DFT results

(001) rutile vanadium(IV) oxide surface, 7.0 Å thin film by PBE+D2 => work function Φ 4.66 eV [experimental value: VO2 (P21/c): work function = 4.81 eV]
(11-20) delta′-niobium(III) nitride surface [P63/mmc], 5.9 Å thin film by DFT (PBE) => density of states within about 0.2 eV of the Fermi energy 0.709 states/eV per atom
ordered RuGe0.75Si0.25 [R3], gallium dopant on a silicon site, 1 out of 4 by DFT (r2SCAN) => substitutional energy 0.52 eV
indium monophosphide, (110)-oriented slab, around 8 Å in thickness by DFT (PBEsol) => ionization potential 5.22 eV
ordered Ta0.75Nb0.25NO [Cm] by MACE-MPA-0+D3(BJ) (machine-learned potential) => average volume per atom 13.7 Å3/atom
simple cubic Ge [Pm-3m], (111) surface, 9.2 Å film by DFT (PBE) (remark: doubtful: it includes the strain energy of another functional's geometry) => E_surf 0.77 J/m^2 [experimental value: Ge (Fd-3m): surface energy = 1.1 J/m² ((111) face)]
(001) NbIrSi surface [Pnma], 7.3 Å thin film by DFT (PBEsol) => E_surf 3.06 J/m^2
MoSeTe [P-3m1], sheet, 4 layers by HSE06@PBE => electron affinity χ 3.40 eV
1T-Sc2CCl2, two-dimensional structure, number of layers: 1 by DFT (r2SCAN) => ionization potential 6.13 eV
BiSbSe2Te [R3m], two-dimensional structure, N = 2 layers by PBEsol+D3(BJ) => ionization potential 5.43 eV
iron palladium [R-3m] by MEAM (force field) => bulk modulus K 169 GPa
Y2NP [R-3m], barium dopant on an yttrium site, 1 out of 14 by DFT (PBEsol) => density of states within about 0.4 eV of the Fermi energy 0.198 states/eV per atom
Sn4GeSeTe4 [Cm], neutral Se-on-Sn antisite (site 3 of 4), 30-atom cell, from the pure elements by DFT (PBEsol) => energy of formation 1.34 eV
(11-20) silver gallate surface [P3m1], 7.8 Å thin film by DFT (PBEsol) => ionization potential 6.07 eV
Sb6Se2Te7 [C2/m], two-dimensional structure, number of layers: 1 by rev-vdW-DF2 => E_form -0.08 eV/atom
PtCuAl4 [I422], ruthenium dopant on a platinum site, 1 out of 4 by DFT (PBEsol) => density of states within about 0.4 eV of the Fermi energy 0.382 states/eV per atom